Calculated properties

With PBEsol, we obtain for WCrMo [Fmm2] a density of electronic states g(E) within roughly 0.4 eV on either side of the Fermi level of 0.681 states/eV per atom, a highest Γ-point phonon frequency of the simulation cell of 305.2 cm⁻¹ and an enthalpy of mixing ΔH_mix from the I4/mmm end members WCr2 and WMo2 of 36.48 meV atom⁻¹. Calculations on HfTaAsP [P63mc] with vdW-DF3-opt1 (remark: doubtful: it includes the strain energy of another functional's geometry) yield an E_f of -0.9 eV per atom.